With r²SCAN, we obtain for Al3PtPd3Ge (space group R3) an average volume of palladium atoms by Bader partitioning of 19.6 Å3, an average volume of platinum atoms by Bader partitioning of 25.0 Å3, an average volume of aluminum atoms by Bader partitioning of 6.2 Å3 and an average volume of germanium atoms by Bader partitioning of 14.2 Å3.
Calculations on In2Pd3Ti2 (space group R-3m) with r²SCAN yield a R at λ = 450 nm of 45 %, a R at λ = 550 nm of 51 %, a R at λ = 633 nm of 54 % and a R at λ = 650 nm of 54 %.
With r2SCAN+rVV10, we obtain for BiCs5O (space group Immm) a second-order elastic constant C11 of 23.9 GPa, a second-order elastic constant C12 of 6.3 GPa, a second-order elastic constant C13 of 9.5 GPa, a second-order elastic constant C22 of 32.4 GPa, a second-order elastic constant C23 of 2.5 GPa and a second-order elastic constant C33 of 14.3 GPa.
Calculations on AlPtMn (space group P63/mmc) with r²SCAN yield a maximum ρλ over the transport axes of 11.8 ×10⁻¹⁶ Ω m² and a current spin polarisation P of 34 %.
With r2SCAN+U, we obtain for W3AlO8 (space group P-1) a second-order elastic constant C11 of 336 GPa, a second-order elastic constant C12 of 146 GPa, a second-order elastic constant C13 of 168 GPa, a second-order elastic constant C22 of 397 GPa, a second-order elastic constant C23 of 195 GPa and a second-order elastic constant C33 of 307 GPa.
Calculations on LaScAu4In2 (space group R-3m) with r²SCAN yield an average volume of lanthanum atoms by Bader partitioning of 21.2 Å3, an average volume of scandium atoms by Bader partitioning of 10.7 Å3, an average volume of gold atoms by Bader partitioning of 25.1 Å3 and an average volume of indium atoms by Bader partitioning of 19.5 Å3.
With r²SCAN, we obtain for Al3GaNiY (space group Cmcm) an average interband contribution to Im(ε) in the 800–2500 nm range of 37.
With r²SCAN, we obtain for GdScV2O8 (space group I-4m2) a conduction-band effective mass of 1.20 m_0.
Calculations on Au2Ir4B3 (space group Amm2) with r²SCAN yield a Drude plasma frequency of 5.26 eV, an rms band velocity at the Fermi level of 6.55 ×10⁵ m/s, a λ × ρ_0 of 12.1 ×10⁻¹⁶ Ω m², a minimum plasma energy ħω_p of 2.70 eV, a largest intraband plasma frequency of 6.28 eV and a ρ × λ (best axis) of 8.63 ×10⁻¹⁶ Ω m².
With r2SCAN+rVV10, we obtain for TlP15 (space group P-1) an E_form of 0.0 eV per atom.
Calculations on Fe3O10Te3Cl (space group P21/c) with r2SCAN+U yield a net magnetic moment μ of 0.0 μB/atom.
Calculations on Ba6BiAs2P (space group P21/c) with r2SCAN+rVV10 shifted to the HSE06 gap yield a long-wavelength index of refraction of 2.81, an optical permittivity ε_opt of 7.87, a RI at 589 nm of 3.72, an optical anisotropy Δn in the long-wavelength limit of 0.099, a birefringence at 589 nm of 0.143 and an energy at which direct absorption first reaches 1 per micrometre of 1.49 eV.
With r²SCAN, we obtain for SnAu7Ca2 (space group P-4m2) a lightness (L*) of 81, a CIE a* of 1, a b* (CIELAB color) of 15 and a CIE 1976 a,b chroma of 15.
With r²SCAN, we obtain for SrCoSn2 (space group Cmcm) a second-order elastic constant C44 of 29.2 GPa, a second-order elastic constant C55 of 58.2 GPa and a second-order elastic constant C66 of 27.7 GPa.
With r²SCAN, we obtain for AgH2As3O9 (space group P-1) a B/G of 2.04, a longitudinal acoustic velocity of 4.00 km s⁻¹, a S-wave velocity V_S of 2.18 km s⁻¹, a mean sound speed of 2.43 km s⁻¹, a Θ_D of 317 K and a κ_L,min of 0.89 W/m·K.
Calculations on ZrAtBr2 (space group Ama2) with HSE yield a calculated direct gap E_g^dir of 0.85 eV.